Simulation summary

Q: What does PBEsol give for LaBS$_3$ [C2/m, no. 12]?
A: The total (electronic + ionic) dielectric constant is 19.8.

Task: estimate the r2SCAN result for BeMgCd$_2$Te$_2$Se$_2$ [Cmm2, no. 35].
Answer: total (electronic + ionic) dielectric constant 9.4

Q: What does PBEsol give for PdTl$_2$F$_6$ [Fm-3m, no. 225] (-2.25% uniaxial strain along [110], other dimensions held)?
A: The total (electronic + ionic) dielectric constant is 13.8.

Q: What does r2SCAN give for zincblende magnesium selenide (-1.5% biaxial strain in the (001) plane)?
A: The total (electronic + ionic) dielectric constant is 6.6.

Task: estimate the PBEsol result for CdZnGeO$_4$ [Imma, no. 74] (remark: doubtful).
Answer: total (electronic + ionic) dielectric constant 18.1

Q: What does PBEsol give for CsZnSb [P-6m2, no. 187] (remark: doubtful)?
A: The total (electronic + ionic) dielectric constant is 18.1.

Q: What does r2SCAN give for cobalt phosphoselenide [P2$_1$3, no. 198]?
A: The total (electronic + ionic) dielectric constant is 23.3.

Q: What does r²SCAN+D4 give for CsGaSe$_2$ [C2/c, no. 15]?
A: The total (electronic + ionic) dielectric constant is 7.8.